We ran LDA on substitutional Hg on the Al site (HgAl) in TiAuAl [F-43m] (1 out of 8) (remark: doubtful: it includes the strain energy of another functional's geometry) and found that its substitution energy is 1.5 eV.

When Hf substituting for Ti (site 1 of 2) in ZrTi2NbN4 [P4mm] (1 in 8) is calculated with HSE06, the substitution energy is 0.2 eV.

We ran LDA on substitutional Te on the S site (TeS) in α-yttrium fluorosulfide [P4/nmm] (1 out of 8) (remark: doubtful: it includes the strain energy of another functional's geometry) and found that its substitution energy is 2.6 eV.

When Ru substituting for Rh in RhBO3 [R-3c] (1 in 8) is calculated with AM05 (remark: doubtful: it includes the strain energy of another functional's geometry), the substitution energy is 0.2 eV.